DFT results

Sc2TeS (P4/mmm, no. 123) was studied in r2SCAN meta-GGA, where its bulk modulus equals 80 GPa. Within r2SCAN meta-GGA, BiTl2FeO6 (R3, no. 146) (remark: not the ground state) is found to have a bulk modulus of 141 GPa. La2Si2O7 (C2/m) was studied in CHGNet 0.3.0 (machine-learned potential) (remark: doubtful: the cell is unstable against strain in DFT), where its bulk modulus equals 110 GPa. Within PET-OMat-S (machine-learned potential), Co5Pd4 (I4/mmm, no. 139) is found to have a bulk modulus of 154 GPa. W7Rh6 (R-3m, no. 166) was studied in SevenNet-0 (machine-learned potential), where its bulk modulus equals 351 GPa. In4Ga2Sb3As3 (P-4m2, no. 115) was studied in SG4, where its bulk modulus equals 52 GPa. TaCoIr (Pmm2, no. 25) was studied in MACE-MPA-0 (machine-learned potential), where its bulk modulus equals 276 GPa. Sr4Pt3P (Pmm2, no. 25) was studied in PET-OMat-S (machine-learned potential), where its bulk modulus equals 47 GPa.